Simulation summary

compound, space group, case, theory, result, experimental value
monoclinic strontium calcium uranium oxide (Sr2CaUO6), "P21/c, #14", -, DFT (r2SCAN), density 5.98 g/cm³; energy above competing phases -18 meV/atom; cohesive energy 6.21 eV/atom, -
Ti3NbN4, Pm-3m, -, DFT (r2SCAN), density 6.17 g/cm³; energy above competing phases 61 meV/atom; cohesive energy 6.69 eV/atom; states at Fermi level 0.43 per eV per atom, -
rhombohedral BaPb2(CO3)2F2, "R-3m, #166", -, r2SCAN+rVV10, density 6.65 g/cm³; energy above competing phases -27 meV/atom; cohesive energy 5.47 eV/atom, -
monoclinic W-Os-Rh compound W23OsRh48, "Pm, #6", -, DFT (r2SCAN), density 15.14 g/cm³; energy above competing phases 10 meV/atom; cohesive energy 6.54 eV/atom; states at Fermi level 0.56 per eV per atom, -
monoclinic Ti-W-Ir compound Ti8W2Ir, "C2/m, #12", spin-restricted, DFT (r2SCAN), density 8.80 g/cm³; cohesive energy 5.72 eV/atom; states at Fermi level 1.057 per eV per atom, -
hexagonal thallium yttrium nitride (TlY4N3), "P63/mmc, #194", -, DFT (r2SCAN), density 7.00 g/cm³; energy above competing phases 13 meV/atom; cohesive energy 5.70 eV/atom; states at Fermi level 0.21 per eV per atom, -
orthorhombic lanthanum orthoborate, -, -, r2SCAN+rVV10, density 5.36 g/cm³; energy above competing phases -64 meV/atom; cohesive energy 7.21 eV/atom, "LaBO3 (high-temperature monoclinic, P21/m): density = 5.06 g/cm³ (directly measured density)"
trigonal Ti3VC2Sb2, "P3m1, #156", -, DFT (r2SCAN), density 6.60 g/cm³; energy above competing phases 32 meV/atom; cohesive energy 5.56 eV/atom; states at Fermi level 0.43 per eV per atom, -
hexagonal ordered Hf0.5Zr0.5AuGa, "P-6m2, #187", -, DFT (r2SCAN), density 12.14 g/cm³; energy above competing phases -7 meV/atom; cohesive energy 4.73 eV/atom; states at Fermi level 0.29 per eV per atom, -
Ba3Mn2O8, R-3m, -, DFT (r2SCAN), density 5.34 g/cm³; energy above competing phases -62 meV/atom; cohesive energy 5.28 eV/atom, density = 5.25 g/cm³
tetragonal niobium boride (Nb54B), "P4/mmm, #123", spin-restricted, DFT (r2SCAN), density 8.49 g/cm³; cohesive energy 6.43 eV/atom; states at Fermi level 1.373 per eV per atom, -
monoclinic NaH2AsO4·H2O, "P21/m, #11", -, r2SCAN+rVV10, density 2.74 g/cm³; energy above competing phases -4 meV/atom; cohesive energy 3.88 eV/atom, NaH2AsO4(H2O) (phase not stated): density = 2.535 g/cm³ (given as specific gravity)
orthorhombic Zr18B36C, "Cmmm, #65", spin-restricted, DFT (r2SCAN), density 5.99 g/cm³; cohesive energy 7.00 eV/atom; states at Fermi level 0.104 per eV per atom, -
beta-tungsten oxide (W10O29), -, -, r2SCAN+U+rVV10, density 7.13 g/cm³; energy above competing phases 15 meV/atom; states at Fermi level 0.11 per eV per atom, "density = 7.16 g/cm³ (monoclinic, X-ray density)"
triclinic Sr7AgZr8(BO3)16, "P-1, #2", -, r2SCAN0, density 4.16 g/cm³; energy above competing phases 24 meV/atom, -
ScRh4Si2, Pnma, -, DFT (r2SCAN), density 8.66 g/cm³; energy above competing phases -55 meV/atom; cohesive energy 6.05 eV/atom; states at Fermi level 0.39 per eV per atom, -
Ge7MoTe16, I-4, -, r2SCAN+rVV10, density 5.50 g/cm³; energy above competing phases 93 meV/atom; cohesive energy 3.09 eV/atom, -
TlGeS2, Pnma, -, DFT (r2SCAN), density 5.31 g/cm³; energy above competing phases 0 meV/atom; cohesive energy 3.44 eV/atom, -
MnZn8, C2/m, -, DFT (r2SCAN), density 6.92 g/cm³; energy above competing phases 126 meV/atom; cohesive energy 1.59 eV/atom; states at Fermi level 0.35 per eV per atom, -
monoclinic indium iridium oxide (InIr2O6), "P21/m, #11", -, SCAN, density 9.63 g/cm³, -
hexagonal scandium indium sulfide (Sc2InS), "P63/mmc, #194", -, DFT (r2SCAN), density 4.69 g/cm³; energy above competing phases 14 meV/atom; cohesive energy 4.68 eV/atom; states at Fermi level 0.51 per eV per atom, -
monoclinic Au-Tl-Bi compound AuTl5Bi2, "C2/c, #15", -, DFT (r2SCAN), density 11.20 g/cm³; energy above competing phases 11 meV/atom; cohesive energy 2.32 eV/atom; states at Fermi level 0.43 per eV per atom, -
SiTeS, P21/c, -, r2SCAN+rVV10, density 3.56 g/cm³; energy above competing phases 29 meV/atom; cohesive energy 3.84 eV/atom, -
tetragonal barium scandium oxide (Ba3Sc2O6), "I4/mmm, #139", -, r2SCAN+rVV10, density 5.44 g/cm³; energy above competing phases -6 meV/atom; cohesive energy 6.30 eV/atom, -
Ba2Ni5Ge4, C2/m, -, r2SCAN+rVV10, density 6.88 g/cm³; energy above competing phases 1 meV/atom; cohesive energy 4.60 eV/atom; states at Fermi level 0.61 per eV per atom, -
monoclinic MgAl2SiN4, "Pc, #7", -, DFT (r2SCAN), density 3.21 g/cm³; energy above competing phases 27 meV/atom; cohesive energy 5.56 eV/atom, -
tetragonal scandium indium sulfide (ScInS3), "I41/amd, #141", -, DFT (r2SCAN), density 3.63 g/cm³; energy above competing phases 29 meV/atom; cohesive energy 4.51 eV/atom, -
monoclinic Sc5HfO2N4, "C2/m, #12", -, DFT (r2SCAN), density 6.04 g/cm³; cohesive energy 6.84 eV/atom; states at Fermi level 0.215 per eV per atom, -
tetragonal Be7Cd8SnSi16As32, "I-4, #82", -, hybrid DFT (HSE06), density 4.66 g/cm³; energy above competing phases 77 meV/atom, -
monoclinic neptunium tantalum oxide (NpTaO4), "P2/c, #13", -, DFT (r2SCAN), density 10.01 g/cm³; energy above competing phases -59 meV/atom; cohesive energy 7.32 eV/atom, -
tetragonal calcium molybdenum oxide, "P4/nbm, #125", -, DFT (r2SCAN), density 4.33 g/cm³; energy above competing phases 43 meV/atom; cohesive energy 5.89 eV/atom, CaMoO4 (I41/a): density = 4.35 g/cm³
triclinic lithium tungsten oxide (Li7W5O16), "P1, #1", -, r2SCAN+U, density 6.94 g/cm³; energy above competing phases 57 meV/atom, -